Simulation summary

crystal, case, functional, remark, ¹⁷O quadrupolar coupling constant C_Q [MHz], η_Q
amorphous InGaZnO4 of low density (5.53 g/cm³), "O atom (neighbours Ga at 1.85 Å (which has 4 O), Zn at 2.00 Å (4 O), In at 2.06 Å (4 O); 2.88 Å from the defect) at interstitial H (charge -1; as H on metal; nearest metals Zn at 1.7 Å, In at 1.9 Å, Ga at 3.1 Å, Ga at 3.4 Å and Zn at 3.4 Å)", r²SCAN, such values missed their lab check; a learned potential made the glass; usually not the lowest form at this charge, 4.61, 0.44